Computed values

Ta2WMoP4 (space group P3m1) by WC (remark: doubtful: it includes the strain energy of another functional's geometry) → energy of formation -0.8 eV/atom
Fe3PtNi2 (space group Cmmm) by HSE → energy of formation -0.3 eV/atom
Hf6Ga2C (hafnium gallium carbide) (space group No. 123) by MACE-MPA-0 (machine-learned potential) → energy of formation -0.4 eV/atom
Cs2SrZn2SeS3 (space group No. 8) by GGA-PBEsol → energy of formation -1.3 eV/atom
MnP-type NiSi (space group No. 62) by LAK (remark: doubtful: it includes the strain energy of another functional's geometry) → energy of formation -0.3 eV/atom; vs measured: formation enthalpy -20.5 kcal/mol, or -0.444 eV/atom (298 K, listed as formation energy)
Mo3Rh (space group Fm-3m) by HSE → energy of formation 0.3 eV/atom
Sr2BeAs2 (strontium beryllium arsenide) (space group No. 36) by r²SCAN → energy of formation -1.1 eV/atom
Ca2RuGa3 (space group R-3m) by PET-OMat-S (machine-learned potential) → energy of formation -0.4 eV/atom
intermetallic Pt10CuNi (space group No. 44) by GGA-PBEsol → energy of formation 0.0 eV/atom
K2SnF6 (potassium tin fluoride) (space group No. 162) by AM05 (remark: doubtful: it includes the strain energy of another functional's geometry) → energy of formation -2.7 eV/atom
intermetallic Ca2MgAl3 (space group No. 166) by BLYP → energy of formation -0.3 eV/atom
ZnRh2NiC (zinc rhodium nickel carbide) (space group No. 123) by GGA-PBEsol → energy of formation -0.1 eV/atom
CsAlO2 (cesium aluminum oxide) (space group No. 141) by r²SCAN → energy of formation -2.8 eV/atom
LaRu2SiP (space group No. 107) by PET-OMat-S (machine-learned potential) → energy of formation -1.0 eV/atom
intermetallic TaRu2 (space group No. 65) by GGA-PBEsol → energy of formation -0.2 eV/atom
intermetallic NbPd (space group No. 123) by HSE (remark: doubtful: it includes the strain energy of another functional's geometry) → energy of formation -0.4 eV/atom